DFT results

| compound | space group | method | result | measured |
|---|---|---|---|---|
| zincblende MgSe | F4̄3m, No. 216 | r²SCAN+rVV10 | ρ 3.29 g/cc; ΔE vs. competing phases 24 meV per atom; E_coh 3.71 eV per atom | MgSe (phase not stated): cohesive energy 662 kJ/mol (heats of formation); MgSe (rock salt, Fm-3m): density 4.2 g/cm³ |
| NbIr | P4/mmm | r2SCAN | ρ 14.95 g/cc; ΔE vs. competing phases -2 meV per atom; E_coh 7.34 eV per atom; DOS at E_F 0.77 per eV per atom | density 15.2 g/cm³ (L1_0) |
| Ge₃As₄ | I4̄2m, No. 121 | optB86b-vdW | ρ 5.27 g/cc; DOS at E_F 0.056 per eV per atom | - |
| SrSiHF7 | P1 | r2SCAN | ρ 3.11 g/cc; ΔE vs. competing phases 39 meV per atom; E_coh 4.83 eV per atom | - |
| Li₂IrAl | F4̄3m, No. 216 | r2SCAN | ρ 7.38 g/cc; E_coh 3.96 eV per atom; DOS at E_F 0.27 per eV per atom | - |
| Cs₆K₂O | I4/mmm, No. 139 | r²SCAN+rVV10 | ρ 2.10 g/cc; E_coh 1.41 eV per atom; DOS at E_F 0.696 per eV per atom | - |
| BaEr₂Si₃O₁₀ | P2₁/m, No. 11 | r2SCAN | ρ 5.57 g/cc; ΔE vs. competing phases -9 meV per atom | - |
| Co2Ge3Se3 | R-3 | r²SCAN+rVV10 | ρ 6.74 g/cc; ΔE vs. competing phases -77 meV per atom; E_coh 4.12 eV per atom | CoGe1.5Se1.5 (alloy, skutterudite-type, ordered anions, R-3): density 6.65 g/cm³ (298 K, X-ray density) |
| LiRhAl₂ | Fm3̄m, No. 225 | PBEsol | ρ 5.09 g/cc; DOS at E_F 0.37 per eV per atom | - |
| K₂ZnH₄ | F4̄3m, No. 216 | r²SCAN+rVV10 | ρ 2.31 g/cc; ΔE vs. competing phases 157 meV per atom; E_coh 2.02 eV per atom | - |
| KCuAu₂S₂ | P2/c, No. 13 | r2SCAN | ρ 6.10 g/cc; ΔE vs. competing phases 3 meV per atom; E_coh 3.46 eV per atom | - |
| Na₂HgO₂ | I4/mmm, No. 139 | r2SCAN | ρ 6.06 g/cc; ΔE vs. competing phases -143 meV per atom; E_coh 2.87 eV per atom | - |
| W₃Al₁₀Si₂ | Cm, No. 8 | PBE | ρ 6.19 g/cc; ΔE vs. competing phases 91 meV per atom; E_coh 4.68 eV per atom; DOS at E_F 0.28 per eV per atom | - |
| K₂CdSnO₄ | C2, No. 5 | r2SCAN | ρ 4.36 g/cc; ΔE vs. competing phases 43 meV per atom | - |
| NOBrF₆ | P1, No. 1 | r²SCAN+D4 | ρ 2.84 g/cc | - |
| Na₃SbTe₄ | I4̄3m, No. 217 | r²SCAN+rVV10 | ρ 4.58 g/cc; ΔE vs. competing phases 58 meV per atom; E_coh 2.66 eV per atom | - |